formula  space group  method  exfoliation energy normalised by in-plane area [meV Å⁻²]  exfoliation energy [meV/atom]  exfoliation energy from a more stable stacking [meV Å⁻²]  ionisation energy I of the free-standing layer [eV]
BSe (boron monoselenide)  Fmm2  r2SCAN+rVV10  16.2  37  17.2  5.88